Task: estimate the r2SCAN result for amorphous Ti30Sc25Ta23Al22 oxide (remark: a learned potential made the glass).
Answer: static dielectric constant 19.611

Q: What does r2SCAN+rVV10 give for a-In–Sn–Hf–O (24.7 at.% In, 8.6 at.% Sn, 4.1 at.% Hf and 62.5 at.% O) (remark: a learned potential made the glass)?
A: The mass per unit volume is 7.103 g/cm^3, the elastic modulus is 114.512 GPa, the average cation coordination number is 5.794, the mean nearest-neighbour bond distance is 2.131 Å and the E_form is -2.006 eV atom⁻¹.

Task: estimate the r2SCAN+rVV10 result for a-In–Ge–O (31.2 at.% In, 7.3 at.% Ge and 61.5 at.% O) (remark: a learned potential made the glass; this method failed its lab check; its conductivities tend to be low).
Answer: thermal conductivity (Allen-Feldman, 100 K) 0.434 W/mK, thermal conductivity (Allen-Feldman, 150 K) 0.568 W/mK, thermal conductivity (Allen-Feldman, 200 K) 0.659 W/mK, thermal conductivity (Allen-Feldman, 250 K) 0.720 W/mK, thermal conductivity (Allen-Feldman, 400 K) 0.812 W/mK and thermal conductivity (Allen-Feldman, 500 K) 0.839 W/mK

Q: What does r2SCAN+rVV10 give for amorphous La51Al34Zr15 oxynitride with 16% N (remark: a learned potential made the glass; this method failed its lab check; its conductivities tend to be low)?
A: The thermal conductivity (Allen-Feldman, 600 K) is 0.852 W/mK.